DFT results

Crystal, Symmetry, Case, Theory, Remark, Energy of substitution [eV]
Ag2CdSiS3Se, #8, "I(Se), on 1 of 4 sublattice sites", DFT-LDA, doubtful: it includes the strain energy of another functional's geometry, 0.9